Calculated properties

rev-vdW-DF2 with HSE06 band edges gives Rh substituting for Ga (Rh_Ga) in hexagonal gallium mononitride (chemical potentials referenced to the elemental phases) (remark: not checked against measurements) a defect formation energy at mid-gap of 4.79 eV and a q minimizing the formation energy E_f(q) at EF = Eg/2 above the VBM of 1 e. r2SCAN with HSE06 band edges gives Ru substituting for B (Ru_B) in cubic boron monoarsenide [F4̄3m] (chemical potentials referenced to the elemental phases) (remark: not checked against measurements) a defect formation energy at mid-gap of 2.76 eV and a q minimizing the formation energy E_f(q) at EF = Eg/2 above the VBM of 1 e. DFT-HSE06 gives Cr substituting for Al (Cr_Al) in magnesium aluminium oxide spinel [Fd3̄m] (chemical potentials referenced to the elemental phases) (remark: a hybrid suits this metal reservoir poorly; not checked against measurements) a defect formation energy at mid-gap of 1.90 eV, a q minimizing the formation energy E_f(q) at EF = Eg/2 above the VBM of 0.00 e, a defect formation energy at the valence band maximum (q = +1) of 0.41 eV, a defect formation energy at the valence band maximum (q = 0) of 1.90 eV and a defect formation energy at the valence band maximum (q = -1) of 7.93 eV. rev-vdW-DF2 with HSE06 band edges gives Ti in an interstitial position (Tiᵢ) in rutile tin(IV) oxide (chemical potentials referenced to the elemental phases) (remark: a lower state may be missing; an unsure finite-size correction; not checked against measurements) a defect formation energy at mid-gap of -4.62 eV and a q minimizing the formation energy E_f(q) at EF = Eg/2 above the VBM of 4 e. DFT-HSE06 predicts that Ce substituting for Y (Ce_Y) in cubic yttrium sesquioxide (site 8a, first shell 6 × O at 2.28 Å on average, μi = μi(elemental)) (remark: a hybrid suits this metal reservoir poorly; not checked against measurements) has a defect formation energy at mid-gap of -0.42 eV, a q minimizing the formation energy E_f(q) at EF = Eg/2 above the VBM of 1 e, a defect formation energy at the valence band maximum (q = +1) of -3.24 eV, a defect formation energy at the valence band maximum (q = 0) of -0.13 eV and a defect formation energy at the valence band maximum (q = -1) of 5.24 eV. DFT-HSE06 gives Sn on Y's site in YAl3N4 [Cm] (an ordered alloy, with the pure elements as reservoirs) (remark: a lower state may be missing; a hybrid suits this metal reservoir poorly; not checked against measurements) a defect formation energy at mid-gap of 2.17 eV, a q minimizing the formation energy E_f(q) at EF = Eg/2 above the VBM of 1 e and a defect formation energy at the valence band maximum (q = +1) of 0.30 eV. r2SCAN+rVV10 with HSE06 band edges gives Ni on W's site in 2H-WSe2 [P63/mmc] (in the growth that favours it most, with chemical potentials relative to the elements of -0.5 eV for Ni and -1.26 eV for W) (remark: not checked against measurements) a defect formation energy at mid-gap of 2.66 eV. rev-vdW-DF2 with HSE06 band edges gives Ag on Al's site in α-Al2O3 [R-3c] (with the pure elements as reservoirs) (remark: not checked against measurements) a defect formation energy at mid-gap of 9.10 eV and a q minimizing the formation energy E_f(q) at EF = Eg/2 above the VBM of -2 e.